DFT results

Compound  Symmetry  Case  Method  Remark  Result
CrKO2  No. 194  (11-20) surface plane, 6.1 Å slab  DFT-PBEsol  not the ground state  maximum atom-resolved spin moment 2.478 μB
In3Sc3Y2N8  No. 115  neutral Y on the In site (YIn) (site 1 of 3), simulation box of 32 atoms  DFT-HSE06  -  average displacement of first-nearest-neighbor atoms away from the defect site 0.006 angstrom; largest displacement of a host atom 0.033 angstrom
SnLi2S3  No. 15  neutral native S interstitial (S_i), simulation box of 24 atoms  DFT-r2SCAN  -  largest displacement of a host atom 0.690 angstrom
Sn4Mn6LaGe2  No. 191  (10-11) surface plane, 8.1 Å slab  DFT-PBEsol  -  γ_surf 1.4 J m⁻²
AlPd4Sc5  No. 123  (110) surface plane, 9.3 Å slab  PET-OMat-S (machine-learned potential)  -  γ_surf 1.1 J m⁻²
Au3Rh2Y3  -  thin (10-10)-oriented layer, thickness t ≈ 12 Å (ordered-cell indices), Ru substitution at the outermost Rh sites  DFT-HSE06  -  workfunction 3.5 eV
Ga2B2P3Sb  No. 1  neutral missing P atom (VP) (site 2 of 6), simulation box of 32 atoms  DFT-r2SCAN  -  largest displacement of a host atom 0.358 angstrom
Au2SrSiSe4  No. 23  (100) surface plane, 6.6 Å slab  HISS  -  ionisation energy 6.6 eV
NiCuP  No. 216  Au substitutional on Ni (AuNi), 1 out of 8  PET-OMat-S (machine-learned potential)  -  substitution energy E_sub 1.4 eV
β-Lu2Si2O7  -  Ag substitutional on Lu (AgLu), 1 out of 6  GAM  -  net spin magnetization integrated over the cell 2 μB; maximum atom-resolved spin moment 0.659 μB
Cr4LaSe8  No. 166  vanadium substitutional on Cr (site 2 of 2), 1 out of 8  DFT-r2SCAN  doubtful: it includes the strain energy of another functional's geometry  substitution energy E_sub -0.5 eV
Hf4Nb2C3N3  P2/m  neutral C interstitial, 24-atom cell, from the pure elements  DFT (LDA)  doubtful: it includes the strain energy of another functional's geometry  ΔEf 4.8 eV
AlCuLaSi2  No. 119  (100) surface plane, 8.1 Å slab  HSEsol  doubtful  density of electronic states g(E) within roughly 0.2 eV on either side of the Fermi level 0.246 states/eV per atom
HfTa2Al2  -  (100) film, about 11 Å thick (on the ordered crystal's own axes)  DFT-PBEsol  -  density of electronic states g(E) within roughly 0.2 eV on either side of the Fermi level 0.959 states/eV per atom
chalcopyrite CuBS2  -  Rh substitutional on Cu (RhCu), 1 out of 8  DFT (LDA)  doubtful: it includes the strain energy of another functional's geometry  substitution energy E_sub 1.4 eV
InCdPSe  -  thin (11-20)-oriented layer, thickness t ≈ 8 Å (ordered-cell indices), As substitution at the outermost P sites  DFT-HSE06  -  theoretical bandgap 2.1 eV
WTa3S7Se  No. 8  -  rVV10  -  density of electronic states g(E) within roughly 0.4 eV on either side of the Fermi level 0.526 states/eV per atom
AgAu6  No. 123  Pt substitutional on Au (PtAu) (12-fold site), 1 out of 24  DFT-HSE06  -  density of electronic states g(E) within roughly 0.4 eV on either side of the Fermi level 0.226 states/eV per atom
PdFe3Mn2  No. 12  (010) surface plane, 3.5 Å slab  DFT-PBEsol  -  workfunction 4.5 eV
Hg4CdSe3Te2  No. 8  -  DFT-r2SCAN  -  theoretical electronic gap between occupied and empty levels 0.000 eV
Ga2In2P3As  No. 156  (11-20) surface plane, 8.0 Å slab  HISS  -  EA 3.5 eV
Au8In  C2/m  (100) surface, 17.2 Å film  HSE12s  doubtful  workfunction 4.8 eV
Cd2ZnSSe2  Pm  I substituting for Se (site 3 of 4), 1 in 8  r2SCAN+D3(BJ)+SOC  doubtful: it includes the strain energy of another functional's geometry  substitution energy E_sub 1.4 eV
HfW3N2  P4mm  C substituting for N (next to 4 Hf and 2 W), 1 in 8  DFT-PBEsol  -  substitution energy E_sub 1.9 eV
ordered Mg0.5Cd0.5Se  No. 8  (010) surface plane, 6.4 Å slab  DFT-HSE06  -  γ_surf 0.4 J m⁻²
Hg2Ca3As2P2  No. 8  -  PET-OMAD-S (machine-learned potential)  -  G_Hill 29.26 GPa; Young's modulus E in the Hill approximation 73.85 GPa; max. Γ phonon freq. (computed cell) 316.7 cm-1; excess enthalpy over a mechanical mixture of C2/m Ca3Hg2As4 and C2/m Ca3Hg2P4 7.310 meV atom⁻¹; Poisson's ratio (Voigt–Reuss–Hill average) 0.262; longitudinal wave velocity of the polycrystalline aggregate 3.860 km s⁻¹
ordered PbSe0.375Te0.625  No. 115  neutral native Te interstitial (Te_i), vs. pure elements, 32 atoms/cell  PET-OMat-S (machine-learned potential)  -  ΔEf 1.5 eV
Al4CuTi2  No. 160  (11-20) surface plane, 7.0 Å slab  DFT-r2SCAN  -  density of electronic states g(E) within roughly 0.2 eV on either side of the Fermi level 0.721 states/eV per atom
AgPdZr  No. 194  (11-20) surface plane, 9.4 Å slab  DFT-HSE06  -  density of electronic states g(E) within roughly 0.2 eV on either side of the Fermi level 0.743 states/eV per atom
D022 Al3Nb  No. 139  -  r2SCAN+SOC  -  density of electronic states g(E) within roughly 0.4 eV on either side of the Fermi level 0.160 states/eV per atom
Hf2SSe2Te  No. 6  -  HSE06+D3(BJ)  -  theoretical bandgap 0.4 eV
Mo5S7SeTe2  -  I substitutional on Te (ITe) (site 2 of 2) in a sheet, 16.7% I doping  DFT-HSE06  doubtful  ionisation energy 4.9 eV